DFT results

We ran r2SCAN on a V3AsTe3(10-10) slab (space group P6_3/m) (Te-terminated, with V beneath, from the bulk band edges) and found that its electron affinity χ is 5.11 eV. When a BaAl2O4(010) slab (space group P2_12_12_1) (Ba2O2-terminated, with 2 Al beneath, from the bulk band edges) is calculated with HSE06, the electron affinity χ is 0.20 eV. When a Cu[B(OH)4]Cl(102) slab (space group P4/n) (terminated by Cl (out of Cu2O2H2Cl2), with H (out of OH), O (out of BO), half a layer of H, half a layer of H, O, B (out of BO), O (out of OH), Cu2O2H2Cl (out of Cu2O2H2Cl2) and OH beneath, from the bulk band edges) is calculated with r2SCAN, the electron affinity χ is 5.96 eV. We ran r2SCAN on a SmBS3(100) slab (space group Pna2_1) (terminated by half a layer of S, with Sm, B, S, S, S, S, B, Sm and 2 S beneath, from the bulk band edges) (remark: 4f levels left out) and found that its electron affinity χ is 3.49 eV. When the (11-22) surface of LaInTeO6 (space group P312) (ending in O over O, from the bulk band edges) is calculated with HSE06, the electron affinity χ is 3.51 eV. When a Sm2OS2(001) slab (space group P2_1/c) (S-terminated, with S and O beneath, from the bulk band edges) is calculated with HSE06 (remark: 4f levels left out), the electron affinity χ is 3.29 eV. We ran r2SCAN on the (10-10) surface of La6FeGe2S14 (space group P3) (ending in S over S, La, GeS, LaS, S, La, S, S and Fe, from the bulk band edges) and found that its electron affinity χ is 4.16 eV. We ran HSE06 on an Er3CuSiS7(11-20) slab (space group P6_3) (Er-terminated, with ErS beneath, from the bulk band edges) (remark: 4f levels left out) and found that its electron affinity χ is 2.23 eV.